BeHgZnS$_3$ [Imm2] / PET-OMat-S (machine-learned potential) / cell volume per atom: 20.0 Å³ per atom
ordered Sn$_{0.75}$Ge$_{0.25}$Se [Pm], -2.25% uniaxial deformation along [010] / LDA / cell volume per atom: 24.6 Å³ per atom